Simulation summary

NbZr on amorphous HfO2 | r²SCAN (remark: a learned potential made the glass) | vacuum work function of the electrode cleaved from the insulator 3.57 eV | unrelaxed W_sep 3.46 J/m2
bilayer TaPd2Te3 | r²SCAN+rVV10 (remark: this method failed a lab check: work of separation) | interlayer separation energy 0.378 J/m2
film of Mo₃Ti on a-HfO₂ | r²SCAN with HSE06 band edges (remark: a learned potential made the glass; doubtful) | ΦBp 4.08 eV
body-centered cubic Ta(110) on an orthorhombic YGe₃(001) substrate, fit 3 | r²SCAN+rVV10 | work of interfacial separation 3.19 J/m2 | minimum interfacial distance 2.51 angstrom | Φ(Ta) − Φ(YGe₃) 0.895 eV
cubic SrO(100)/t-HfO₂(001) interface | r²SCAN+rVV10 with HSE06 band edges | Ev(SrO) - Ev(HfO₂) 2.46 eV | Ec(SrO) - Ec(HfO₂) 0.928 eV
ordered AgGa₀.₅Al₀.₅S₂ (space group I-4) | r²SCAN | theoretical density 4.28 g/cm³ | formation energy with respect to competing phases 1 meV atom⁻¹ | E_coh 3.77 eV/atom
tetragonal BaTiO₃(100) on an orthorhombic AlO₂H(100) substrate | r²SCAN+rVV10 | work of interfacial separation 0.882 J/m2 | minimum interfacial distance 1.92 angstrom | interfacial dipole 0.662 eV
PtSe₂/Mo₀.₅W₀.₅S₂ van der Waals heterostructure | r²SCAN+rVV10 with HSE06 band edges | Ec(PtSe₂) - Ec(Mo₀.₅W₀.₅S₂) -0.144 eV
ordered Ba₀.₁₂₅Sr₀.₈₇₅TiO₃ (space group Pm-3m) | r²SCAN | computed electronic band gap 2.2 eV
GaAs/Al0.5625Ga0.4375As on GaAs(001) | HSE06+SOC | Ec(Al₀.₅₆₂₅Ga₀.₄₃₇₅As) - Ec(GaAs) 0.324 eV | Ev(GaAs) - Ev(Al₀.₅₆₂₅Ga₀.₄₃₇₅As) 0.328 eV | computed bandgap of GaAs 1.30 eV | computed bandgap of Al₀.₅₆₂₅Ga₀.₄₃₇₅As 1.96 eV
C2/m MnPS3(001) on R-3m B6As(0001) | r²SCAN+rVV10 with HSE06 band edges | Ev(MnPS₃) - Ev(B₆As) 0.292 eV | Ec(MnPS₃) - Ec(B₆As) -0.112 eV
anosovite-type Ta₃N₅(110) on an orthorhombic AlGaN₂(100) [wurtzite (11-20)] substrate | r²SCAN+rVV10 | work of interfacial separation 2.01 J/m2 | minimum interfacial distance 1.86 angstrom | interfacial dipole -0.268 eV